First-principles data

Compound & Symmetry & System & Functional & Remark & Result \\
\hline
Rh2CuAl3 & P4/mmm & - & SevenNet-l3i5 (machine-learned potential) & without LO-TO splitting & highest optical phonon frequency at Γ 365 1/cm \\
LaYO3 & P-6m2 & biaxially strained by -1.6% in the (0001) plane & GGA-PBEsol & - & electron effective mass m* 0.52 m0 \\
Sn4Ga2S & C2/m & - & GGA-PBEsol & - & enthalpy of formation -0.06 eV per atom \\
BeZnTe2 & P-4m2 & biaxially strained by +1.5% in the (001) plane & HSE06@PBE & - & computed band gap E_g 2.54 eV \\
SrCaAg2AsP & P-3m1 & +3% biaxial strain in the (0001) plane, other dimensions held & N12 & - & strain energy 21.77 meV/atom; mean in-plane stress (negative in compression) 5.038 GPa \\
CdSc2Zr & P4/mmm & - & rSCAN & - & computed band gap E_g 0.00 eV \\
TiMoSn2S8 & P2/m & - & r2SCAN+D3(BJ) & - & crystallographic density D_x 4.198 g cm⁻³; avg. NN distance r_NN 2.448 Å; lattice parameter a 5.691 Å; lattice constant b 7.006 Å; lattice constant c 6.326 Å; β angle of the conventional unit cell 90.39 ° \\
In2Ga2P3As & R3m & - & vdW-DF-C09 & - & enthalpy of formation -0.24 eV per atom \\